First-principles data

Cs₂Li₄WO₆ (P3̄m1) | LDA+U | mean electron mass 1.07 electron masses
Mg₂C₃ (magnesium sesquicarbide) (Pnnm), at 12 gigapascals | DFT-PBEsol | mean electron mass 0.44 electron masses
CsBrCl₂ (cesium dichlorobromide) (P6₃/mmc), +1% (0001) biaxial strain | vdW-DF | mean electron mass 2.07 electron masses
CdGe₂Br₆ (C2/m), with the lattice vectors of PbGe₂Br₆ | DFT (LDA) | mean electron mass 0.47 electron masses
Fr₄NaAg₃S₄ (C2/m), at 1 gigapascals | DFT-r2SCAN | mean electron mass 0.62 electron masses
Li₂MgPbS₄ (I4̄) | mBEEF (remark: doubtful) | mean electron mass 0.61 electron masses
Li₂SOH₂ (P1), P1 site ordering, fraction of unlike pairs = 58% | DFT-r2SCAN | mean electron mass 0.58 electron masses
Y2O2Te (I4/mmm) | optB88-vdW | mean electron mass 1.99 electron masses
ZnZrO₃ (zinc zirconate) (R3c) | mTASK | mean electron mass 0.73 electron masses
Tl3MnCl5 (I4/mcm) | DFT-PBEsol | mean electron mass 1.57 electron masses
MgBe3Se4 (P-43m), +3% biaxial strain in the (001) plane | rSCAN | mean electron mass 0.44 electron masses
La₃Au₃Sb₂AsH₃ (R3) | TASK | mean electron mass 0.53 electron masses
NaLiMgZrSe₄ (P2/m), -1.5% axial strain in the [100] direction | DFT-PBEsol | mean electron mass 0.39 electron masses
WCl₆ (tungsten hexachloride) (R3̄), +2.25% shear, axes [11̄00] and [112̄0] | rev-vdW-DF2 (remark: doubtful) | mean electron mass 1.01 electron masses
CdBe₄S₃Te₂ (Imm2), +2.25% shear, axes [001] and [100] | DFT-r2SCAN | mean electron mass 0.63 electron masses
AsH₄Br (P4/nmm), with the lattice vectors of PH₄Br | EV93 | mean electron mass 0.57 electron masses
Pb₂Zn₃STe₄ (R3m) | MS2 | mean electron mass 0.68 electron masses
Ag₂SbInTe₄ (C2), with the lattice vectors of Ag₂SbGaTe₄ | HLE16 (remark: doubtful) | mean electron mass 0.56 electron masses
CO₂ (carbon dioxide) (P4₂/mnm), at 4 gigapascals | HSE06+D3 (remark: doubtful: two programs disagree under rVV10) | mean electron mass 0.81 electron masses
SrSnSe₂ (Cm) | TASK | mean electron mass 0.21 electron masses
Hf₃Si₃N₈ (C2) | DFT-PBEsol | mean electron mass 0.63 electron masses
C₁₂H₁₀Cl₂HgN₂O₄ (P1̄), at 1 gigapascals | HSE12 (remark: doubtful) | mean electron mass 3.33 electron masses
beta-oxygen, -2% (0001) biaxial strain | r²SCAN+D3(BJ) | mean electron mass 2.71 electron masses
Cs2LiAlH6 (Fm-3m), on the lattice of Rb2LiAlH6 | DFT-r2SCAN | mean electron mass 0.47 electron masses